Crystal, Symmetry, System, experiment, Theory, Result
AuSn, P4/mmm, "(110) surface, 14.6 Å film", "bulk AuSn (B8_1, P63/mmc): band gap 0 eV (a metal, no gap)", r2SCAN, computed VBM–CBM gap 0.00 eV
BaH4O2Br2, C2/c, "neutral H vacancy (site 2 of 2), 36-atom cell", -, LDA, computed max. energy gap near E_F 3.339 eV; computed energy of the lowest unoccupied state relative to the highest occupied state 0.822 eV
RuCoAl, Cmcm, -, -, PBEsol, average volume per atom 12.6 A^3/atom
Sc4RhPdGa2, R-3m, "W substituting for Sc (next to 4 Ga, 3 Pd and 1 Rh), 1 in 16", -, r2SCAN, DOS near E_F (about ±0.4 eV) 0.561 states/eV per atom